Calculated properties

An O atom (neighbours Ga at 1.89 Å (which has 4 O), Zn at 1.93 Å (3 O), Ga at 1.96 Å (5 O); 2.99 Å from the defect) at an O vacancy (charge 0; the missing O was bonded to 2 Ga and 1 Zn; nearest metals Ga at 1.5 Å, Ga at 1.6 Å, Zn at 1.9 Å, Ga at 3.5 Å and Zn at 3.5 Å) in amorphous indium gallium zinc oxide with an atomic ratio of In:Ga:Zn = 1:3:2 was studied in LAK ΔSCF on r2SCAN geometries (remark: not checked against measurements; a learned potential made the glass), where its O 1s core-level binding energy shift relative to the O average in the defect-free film equals -0.15 eV.
Within HSE06 ΔSCF, an O atom (bonded to 3 Al at 1.77 to 1.80 Å; 2.5 Å from the defect's centre; 3.7 Å into the amorphous Al2O3 from the interface) at interstitial O (charge -2; 2.8 Å into the amorphous Al2O3 from the interface) in a stack of a-Al2O3-coated a-InGa3Zn2O8 (remark: atoms' shifts narrowly missed their lab check; one small model of the interface; includes a wider rearrangement of the stack) is found to have an O 1s core-electron binding energy shift (ΔCEBE), zeroed at the interior average of the amorphous Al2O3 film without the defect of -1.50 eV.